DFT results

Calculations on a Ga atom (bonded to 5 O; 3.67 Å from the defect) at an O vacancy holding one H (charge -1; as H on metal; the missing O was bonded to 1 Ga and 3 Zn; nearest metals Zn at 2.0 Å, Ga at 2.2 Å, Zn at 2.5 Å, Zn at 2.5 Å and Zn at 2.7 Å) in low-density amorphous InGaZnO₄ (5.53 g/cm³) with LAK on r2SCAN geometries (remark: such values missed their lab check; a learned potential made the glass; it may ionize in a larger cell; metals trap two of the electrons, and in HSE06 such forms are almost never as stable as charge +1) yield a ⁷¹Ga quadrupolar coupling constant C_Q of -8.7 MHz.